HfZrO4 (P21, No. 4), -0.8% (100) biaxial strain; HSE06@PBE; theoretical band gap 5.64 eV
GaAlN2 (R3m); PBE0@PBE; theoretical band gap 4.86 eV
PbAs2O6 (P-31m, No. 162); RPBE; theoretical band gap 1.92 eV
h-BN, -0.75% (0001) biaxial strain; HSE06@PBE; theoretical band gap 4.87 eV; vs measured: unstrained BN (hexagonal, P63/mmc): band gap 6.4 eV (approximate)
Lu3GeN3O2 (Fmm2); HSE06@PBE; theoretical band gap 3.88 eV
HfTa2C2Si (P3m1); r2SCAN meta-GGA; theoretical band gap 0.00 eV
Mo8Se3Te (P3m1); r2SCAN+D3(BJ); theoretical band gap 0.00 eV
Li4SiCO6 (C2, No. 5); DFT (PBE); theoretical band gap 3.73 eV
TiSiC2 (R3m); HSE06 hybrid DFT; theoretical band gap 2.08 eV
PbZnSiSe4 (I-4, No. 82); r2SCAN meta-GGA; theoretical band gap 1.30 eV
Si2GeSn (P-4m2, No. 115); DFT-LDA (remark: doubtful: the gap is so narrow that the bands may be crossed or inverted); theoretical band gap 0.13 eV
SnSi4Ge5 (Cm); HSE06@PBE; theoretical band gap 0.82 eV